HSE06@PBE gives SnBi4Te7 in P-3m1 (+1.2% biaxial strain in the (0001) plane) (remark: doubtful: the step to a band edge, which was taken from another method's bands, may not hold here) a calculated band gap of 0.48 eV.
HSE06@PBE predicts that monoclinic Zn3P2O8 in #15 (ε_[010] = +2.4%, uniaxial) has a calculated band gap of 5.30 eV.
rigid-ion Morse (force field) gives tetragonal SnTiCa2O6 in #123 an elastic constant C44 of 96.83 GPa, a Poisson's ratio (Hill average) of 0.251, a longitudinal speed of sound in a polycrystal of 8.004 km/s, a transverse speed of sound in a polycrystal of 4.612 km/s and an elastic Debye temperature of 662.5 K.
DFT-PBEsol predicts that HfGeTiSiO8 in I-4m2 (at 10 GPa) has a lattice constant a of 6.365 Å, a lattice constant c of 6.117 Å, a density of 6.098 g/cm³, a mean distance to the nearest neighbour of 1.754 Å, a shortest distance from Ti to its first shell of neighbours of 1.764 Å and a longest distance from Ti to its first shell of neighbours of 1.764 Å.
DFT (LDA) predicts that CuGaO2 in P3m1 has a density of states within about 0.2 eV of the Fermi level of 0.413 states/eV per atom, a mean Fermi velocity of 1.236 10⁵ m/s and a largest spin moment on one atom of 0.000 μB.
PET-OMAD-S (machine-learned potential) gives rhombohedral ordered Mg0.5Zn0.5O in #166 ((0001)-plane biaxial strain: -2.4%, cell clamped out of plane) an energy relative to the unstrained cell of 15.91 meV/atom and a mean in-plane stress, positive in tension of -11.54 GPa.
DFT-PBEsol gives tetragonal PbGe3 in #115 a density of 6.540 g/cm³, a mean distance to the nearest neighbour of 2.557 Å, a lattice constant a of 4.219 Å, a lattice constant c of 6.064 Å and a mean distance from the Pb site to its 4 nearest neighbours of 2.687 Å.
rev-vdW-DF2 gives orthorhombic Al3B5N8 in #25 (P = 6 GPa) a calculated smallest direct gap of 3.699 eV.
vdW-DF2 predicts that rhombohedral Co3TaLi4O8 in #166 (remark: doubtful: the gap is so narrow that the bands may be crossed or inverted) has a calculated band gap of 0.11 eV.
r2SCAN+SOC predicts that monoclinic W2ZrTa in #10 (remark: doubtful: it includes the strain energy of another functional's geometry) has a formation energy of 0.15 eV per atom.
DFT-PBE gives CdZnGe2O6 in R3 (remark: doubtful) a lattice constant c of 14.65 Å.
rVV10 predicts that trigonal SrSiP2 in #156 has a mean Fermi velocity of 1.948 10⁵ m/s.
rev-vdW-DF2 gives trigonal MoW3S5Se3 in #156 a calculated band gap of 0.76 eV.
mBJ predicts that CdZnS2 in P3m1 (+1.2% biaxial strain in the (10-10) plane) has an electron effective mass of 0.30 electron masses.
DFT-PBEsol predicts that BaSr3F8 in Pm-3m has a mean electronic relative permittivity of 2.279, a long-wavelength refractive index (mean over directions) of 1.510 and a birefringence (extraordinary less ordinary index) of 0.000.
PET-MAD-S 1.6 (machine-learned potential) gives wurtzite indium phosphide in #186 a shear modulus (Hill average) of 29.77 GPa, a Young's modulus (Hill average) of 77.51 GPa, an elastic constant C11 of 108.0 GPa, an elastic constant C12 of 49.77 GPa, an elastic constant C13 of 35.67 GPa and an elastic constant C33 of 128.8 GPa. In experiments on InP (F-43m), the shear modulus is 33 GPa. In experiments on InP (zincblende, F-43m), the Young's modulus is 93.8 GPa (isotropic polycrystal average).